| compound | symmetry | functional | magnetization M [μB per atom] |
|---|---|---|---|
| CaRhCu | Pnma | r2SCAN | 0.00 |
| monoclinic Lu2MnO6Ti | P2_1/c | r2SCAN+U | 0.00 |
| chalcopyrite CuGaTe2 | I-42d | HSE06+D3 | 0.00 |
| monoclinic Ca6OS5 | C2/m | HSE06 | 0.00 |